Computed values

According to r²SCAN, La₅As₄Bi (space group I4/mmm) (-3% axial strain along [110] at fixed cross-section) has an average nearest-neighbor distance of 3.050 angstrom, a shortest Bi nearest-neighbour distance of 3.056 angstrom and a longest center-to-vertex distance in the Bi coordination polyhedron of 3.285 angstrom. At the r²SCAN level, BeMg₃S₄ (space group I4̄2m) (constrained to the BeCd₃S₄ lattice) shows an average nearest-neighbor distance of 2.326 angstrom and a mean distance between the magnesium site and the 4 closest atoms of 2.511 angstrom. According to r2SCAN+rVV10, RhSeBr (space group P3m1) (constrained to the RhTeBr lattice) has an average nearest-neighbor distance of 2.531 angstrom and a mean distance between the selenium site and the 3 closest atoms of 2.483 angstrom. At the HSE06 level, Sr₂Ca₂SiGe (space group Imma) (+3% (001) biaxial strain, out-of-plane dimension fixed) shows an average nearest-neighbor distance of 3.112 angstrom, a shortest Ge nearest-neighbour distance of 3.094 angstrom and a longest center-to-vertex distance in the Ge coordination polyhedron of 3.170 angstrom. According to r²SCAN, Na₂HPSe₄ (space group P1) (constrained to the Cu₂HPSe₄ lattice) has an average nearest-neighbor distance of 2.085 angstrom and a mean distance between the sodium site and the 4 closest atoms of 2.695 angstrom. According to HSE06+D3, Ta2O5 (space group P-1) (on the lattice of V2O5) has an average nearest-neighbor distance of 1.826 angstrom and a mean distance between the tantalum site and the 4 closest atoms of 1.850 angstrom. At the r²SCAN level, SrPbTeO₆ (space group P312) (constrained to the SrSnTeO₆ lattice) shows an average nearest-neighbor distance of 2.012 angstrom and a mean distance between the lead site and the 6 closest atoms of 2.146 angstrom. At the r²SCAN level, BaPbSn₂O₆ (space group Amm2) (+1% (001) biaxial strain, out-of-plane dimension fixed) shows an average nearest-neighbor distance of 2.186 angstrom, a shortest Ba nearest-neighbour distance of 2.834 angstrom and a longest center-to-vertex distance in the Ba coordination polyhedron of 3.118 angstrom. At the PBEsol level, TaFeCo4 (space group F-43m) (on the lattice of HfFeCo4) shows an average nearest-neighbor distance of 2.469 angstrom and a mean distance between the tantalum site and the 16 closest atoms of 2.778 angstrom. At the r²SCAN level, YPt₇ (space group Fm3̄m) (constrained to the ScPt₇ lattice) shows an average nearest-neighbor distance of 2.804 angstrom and a mean distance between the yttrium site and the 12 closest atoms of 2.804 angstrom. According to r2SCAN+D3(BJ), Ag₂IrBr₆ (space group R3̄) (constrained to the Ag₂IrCl₆ lattice) has an average nearest-neighbor distance of 2.506 angstrom and an average distance from the Br site to its first coordination shell of 2.455 angstrom. At the PBEsol level, Cu3Au-type MnPt₃ (UUDD spin arrangement) shows an average nearest-neighbor distance of 2.738 angstrom.